Simulation summary

Within HSE, zinc-blende BeSe is found to have a ΔH$_{f}$ of -0.94 eV atom⁻¹. Within r²SCAN, Li2NiIr2Zn [Cm] is found to have a ΔH$_{f}$ of -0.21 eV atom⁻¹.